First-principles data

| crystal | symmetry | method | result |
|---|---|---|---|
| FeIn2TeO8 | Cmmm | r2SCAN+U | largest sphere-integrated spin magnetic moment 3.39 Bohr magnetons |
| CuC10N4H4S4Cl2 | P-1 | r2SCAN+rVV10 | largest sphere-integrated spin magnetic moment 0.60 Bohr magnetons |
| Ni2Cu3 | R-3m | DFT-r2SCAN | largest sphere-integrated spin magnetic moment 0.71 Bohr magnetons |
| La8CoSn2 | C2/m | DFT-r2SCAN | largest sphere-integrated spin magnetic moment 0.47 Bohr magnetons |
| Sc2Co3Ir | P63/mmc | DFT-r2SCAN | largest sphere-integrated spin magnetic moment 1.61 Bohr magnetons |
| HfCo2Zn | P4/mmm | DFT-r2SCAN | largest sphere-integrated spin magnetic moment 1.07 Bohr magnetons; energy difference E_non-AM − EAM between the most stable non-altermagnetic and altermagnetic orders -23 meV per magnetic atom |
| LiUBr2Cl4 | C2 | r2SCAN+rVV10 | largest sphere-integrated spin magnetic moment 1.11 Bohr magnetons |
| RbCuFe2Cl8 | C2/m | r2SCAN+U+rVV10 | largest sphere-integrated spin magnetic moment 3.84 Bohr magnetons |
| TaMo2O8 | Cm | r2SCAN+U | largest sphere-integrated spin magnetic moment 0.39 Bohr magnetons |
| NiRhIrPt | P4mm | DFT-r2SCAN | largest sphere-integrated spin magnetic moment 0.67 Bohr magnetons |
| NbCrAlC | P63mc | DFT-r2SCAN | largest sphere-integrated spin magnetic moment 1.79 Bohr magnetons; energy difference E_non-AM − EAM between the most stable non-altermagnetic and altermagnetic orders -22 meV per magnetic atom |
| Mn3PdPt12 | P4/mmm | DFT-r2SCAN | largest sphere-integrated spin magnetic moment 4.10 Bohr magnetons |